Computed values

Within WC, a substitutional arsenic impurity at the tin site in A15 Mo₃Sn (12.5% As doping) is found to have a density of states within about 0.4 eV of the Fermi level of 0.588 states/eV per atom.
Within hybrid DFT (HSE06), Sc₁₀Sn₃Sb₃ [#157] is found to have a density of states within about 0.4 eV of the Fermi level of 0.561 states/eV per atom.
A substitutional silicon impurity at the arsenic site in HfRhAs [#62] (site fraction 1/8) was studied in DFT (r2SCAN), where its density of states within about 0.4 eV of the Fermi level equals 0.325 states/eV per atom.
TiCu₂Al [#225] was studied in DFT (PBEsol), where its density of states within about 0.4 eV of the Fermi level equals 0.471 states/eV per atom.
Within EV93, a neutral praseodymium vacancy in PrRu₂Ge₂ [#139] (simulation box of 25 atoms) is found to have a density of states within about 0.4 eV of the Fermi level of 1.065 states/eV per atom, a spin polarisation near the Fermi level of 50.85 %, a net spin moment of the cell of 8.997 μB and a largest spin moment on one atom of 2.011 μB.
A neutral palladium vacancy (next to 8 Pd and 4 Sc) in LaScPd₆ [#123] (simulation box of 32 atoms) was studied in OFR2, where its density of states within about 0.4 eV of the Fermi level equals 0.421 states/eV per atom.
ZrTa2MoS8 [Pmm2] was studied in rVV10, where its density of states within about 0.4 eV of the Fermi level equals 0.484 states/eV per atom, its spin polarisation near the Fermi level equals 11.22 % and its largest spin moment on one atom equals 0.302 μB.
Within TM, a neutral Mn vacancy in MnIr3Al2 [P4/mmm] (24-atom cell) is found to have a density of states within about 0.4 eV of the Fermi level of 0.427 states/eV per atom, a spin polarisation near the Fermi level of 18.94 %, a net spin moment of the cell of 3.266 μB and a largest spin moment on one atom of 3.496 μB.
Within hybrid DFT (HSE06), Zr₂Ti₅N₇ [#139] is found to have a density of states within about 0.4 eV of the Fermi level of 0.315 states/eV per atom.
Within SOGGA, a substitutional lanthanum impurity at the yttrium site in YScIr [#157] (site fraction 1/9) is found to have a density of states within about 0.4 eV of the Fermi level of 1.006 states/eV per atom.
Au substituting for Rh (next to 5 Pt and 7 Rh) in Rh7Pt5 [C2/m] (1 in 21) was studied in DFT (r2SCAN), where its density of states within about 0.4 eV of the Fermi level equals 1.480 states/eV per atom.
Y₄Zn₃Al [#166] was studied in r²SCAN+SOC, where its density of states within about 0.4 eV of the Fermi level equals 0.688 states/eV per atom.
A substitutional niobium impurity at the molybdenum site in WMo₂Cr [#123] (site fraction 1/16) was studied in HISS, where its density of states within about 0.4 eV of the Fermi level equals 0.341 states/eV per atom.
Within r²SCAN+SOC, a substitutional sodium impurity at the strontium site (site 1 of 2) in BaSr₂Cu [#160] (site fraction 1/14) is found to have a density of states within about 0.4 eV of the Fermi level of 0.973 states/eV per atom.
Within hybrid DFT (HSE06), AgCu4Zn8 [C2/m] is found to have a density of states within about 0.4 eV of the Fermi level of 0.170 states/eV per atom.
Within BEEF-vdW, AlB2-type YSi₂ is found to have a density of states within about 0.4 eV of the Fermi level of 0.526 states/eV per atom.
A substitutional aluminum impurity at the nickel site (site 5 of 5) in Co₃Ni₅Cu₂ [#156] (20% Al doping) was studied in DFT (PBEsol), where its density of states within about 0.4 eV of the Fermi level equals 1.037 states/eV per atom, its spin polarisation near the Fermi level equals -61.48 % and its largest spin moment on one atom equals 1.762 μB.
Y₃Rh₃In₂ [#193] was studied in HSE12s, where its density of states within about 0.4 eV of the Fermi level equals 0.523 states/eV per atom.
A substitutional iodine impurity at the selenium site (4-fold site) in Ti₃Se₄ [#176] (site fraction 1/16) was studied in vdW-DF2, where its density of states within about 0.4 eV of the Fermi level equals 0.701 states/eV per atom.
A substitutional titanium impurity at the zirconium site (site 2 of 3) in Zr₂S₃ [#163] (site fraction 1/16) was studied in DFT (r2SCAN), where its density of states within about 0.4 eV of the Fermi level equals 0.442 states/eV per atom.
Within DFT (PBEsol), a neutral indium vacancy (site 1 of 7) in In₇N₂P₂Sb₃ [#160] (simulation box of 42 atoms) is found to have a density of states within about 0.4 eV of the Fermi level of 0.199 states/eV per atom.
Within DFT (PBEsol), a neutral hafnium vacancy (site 2 of 3) in Hf₆C₅ [#166] (simulation box of 33 atoms) is found to have a density of states within about 0.4 eV of the Fermi level of 0.347 states/eV per atom.
Within DFT (r2SCAN), Ti₃Si₂ [#127] is found to have a density of states within about 0.4 eV of the Fermi level of 0.735 states/eV per atom.
Within HISS, a substitutional zinc impurity at the rhodium site in L12 TiRh₃ (site fraction 1/24) is found to have a density of states within about 0.4 eV of the Fermi level of 0.492 states/eV per atom.
Within hybrid DFT (HSE06), SrMg₂Ag₉ [#12] is found to have a density of states within about 0.4 eV of the Fermi level of 0.275 states/eV per atom.
Ti₃Mo₂Co [#123] was studied in DFT (r2SCAN), where its density of states within about 0.4 eV of the Fermi level equals 1.030 states/eV per atom, its spin polarisation near the Fermi level equals 3.25 % and its largest spin moment on one atom equals 1.244 μB.
Ag substituting for Fe (site 2 of 6) in MnFe9CoPt [P4mm] (1 in 18) was studied in r²SCAN+rVV10, where its density of states within about 0.4 eV of the Fermi level equals 0.594 states/eV per atom, its spin polarisation near the Fermi level equals -54.18 % and its largest spin moment on one atom equals 3.433 μB.
A substitutional hafnium impurity at the yttrium site in Ca₂YAu₃ [#12] (site fraction 1/4) was studied in DFT (r2SCAN), where its density of states within about 0.4 eV of the Fermi level equals 0.551 states/eV per atom.
A substitutional cadmium impurity at the indium site in Hf₃InN₂ [#194] (site fraction 1/6) was studied in DFT (r2SCAN), where its density of states within about 0.4 eV of the Fermi level equals 0.438 states/eV per atom.
Within r²SCAN+SOC, a substitutional hafnium impurity at the platinum site in Cu3Au-type TiPt₃ (site fraction 1/24) (remark: doubtful) is found to have a density of states within about 0.4 eV of the Fermi level of 0.606 states/eV per atom.
La₂Pd₃NiGa₂ [#156] was studied in MS-PBEl, where its density of states within about 0.4 eV of the Fermi level equals 0.576 states/eV per atom.
Within DFT (r2SCAN), LuRhSn [#157] is found to have a density of states within about 0.4 eV of the Fermi level of 0.517 states/eV per atom.